DD-PBE0 on HSE06 geometries gives Pt at a substitutional site in diamond cubic Si [Fd-3m, no. 227] (S = 1/2 center, net charge +1, symmetry ~C3v) a total spin-up minus spin-down population of the Pt atoms of 0.19 electrons and a total spin-up minus spin-down population of the Si atoms of 0.81 electrons.